We ran rev-vdW-DF2+U on CsCl-type TiRu and found that its average DOS within approximately ±0.4 eV of the Fermi level is 0.309 states/eV per atom.
We ran SOGGA on the point defect Ta_{Cr} (site 1 of 2) in rhombohedral SrCr4Se8 (R-3m, rhombohedral) (substituted fraction x = 1/8) and found that its average DOS within approximately ±0.4 eV of the Fermi level is 0.404 states/eV per atom, its near-EF spin polarization is 66.23 %, its net μ_spin per cell is 19.15 Bohr magnetons and its largest local spin magnetic moment μ_spin is 2.791 Bohr magnetons.
We ran r²SCAN+rVV10 on monoclinic ordered TiTaGe1.5Si2.5 (C2, monoclinic) and found that its average DOS within approximately ±0.4 eV of the Fermi level is 0.296 states/eV per atom.
When MoRu2 (P3m1) is calculated with DFT-r2SCAN, the average DOS within approximately ±0.4 eV of the Fermi level is 0.881 states/eV per atom.
When trigonal Sr3Mn2NiO9 (P-3m1, trigonal) is calculated with DFT-PBEsol, the average DOS within approximately ±0.4 eV of the Fermi level is 0.668 states/eV per atom, the near-EF spin polarization is 57.48 %, the maximum phonon frequency at Γ (simulation cell) is 629.8 cm^-1 and the largest local spin magnetic moment μ_spin is 2.089 Bohr magnetons.
When Pd substituting for Pt (8-fold site) in Pt2Te (C2/m) (1 in 24) is calculated with DFT-PBEsol, the average DOS within approximately ±0.4 eV of the Fermi level is 0.467 states/eV per atom.
When monoclinic Hf3Zr2C2N3 (Cm, monoclinic) is calculated with rev-vdW-DF2, the average DOS within approximately ±0.4 eV of the Fermi level is 0.241 states/eV per atom.
We ran DFT-PBEsol on In substituting for Au (5-fold site) in Sr2Au3AgGa4 (C222) (1 in 9) and found that its average DOS within approximately ±0.4 eV of the Fermi level is 0.431 states/eV per atom.
We ran DFT (LDA) on In substituting for Ta in 3R-TaSe2 (R3m) (25% In) and found that its average DOS within approximately ±0.4 eV of the Fermi level is 0.447 states/eV per atom.
We ran DFT-PBEsol on the point defect Sn_{Zn} in tetragonal AuCu3Zn4 (P4/mmm, tetragonal) (substituted fraction x = 1/16) and found that its average DOS within approximately ±0.4 eV of the Fermi level is 0.248 states/eV per atom.
When the point defect Pb_{In} in orthorhombic MgInVO4 (Imma, orthorhombic) (substituted fraction x = 1/4) is calculated with DFT-PBEsol, the average DOS within approximately ±0.4 eV of the Fermi level is 0.345 states/eV per atom, the near-EF spin polarization is 98.33 %, the net μ_spin per cell is 7 Bohr magnetons and the largest local spin magnetic moment μ_spin is 1.638 Bohr magnetons.
We ran DFT-PBEsol on the point defect Va_{Sc}[0] in cubic YScInAl (F-43m, cubic) (32-atom supercell) and found that its average DOS within approximately ±0.4 eV of the Fermi level is 0.565 states/eV per atom.
When the point defect In_{Sr}[0] in orthorhombic SrAgIn2 (Cmcm, orthorhombic) (32-atom supercell) is calculated with DFT-PBEsol, the average DOS within approximately ±0.4 eV of the Fermi level is 0.396 states/eV per atom.
We ran DFT-PBEsol on tetragonal Sr2ScPt4Zn3 (P-4m2, tetragonal) and found that its average DOS within approximately ±0.4 eV of the Fermi level is 0.434 states/eV per atom.
We ran SOGGA on Cl substituting for O (next to 2 Ca and 3 Ti) in CaTi2O4 (Cmcm) (1 in 24) and found that its average DOS within approximately ±0.4 eV of the Fermi level is 0.434 states/eV per atom.
When tetragonal Mg2FeO4 (I4_1/amd, tetragonal) is calculated with PBEsol+SOC, the average DOS within approximately ±0.4 eV of the Fermi level is 0.395 states/eV per atom, the largest local spin magnetic moment μ_spin is 3.161 Bohr magnetons and the maximum absolute local orbital moment is 0.003 Bohr magnetons.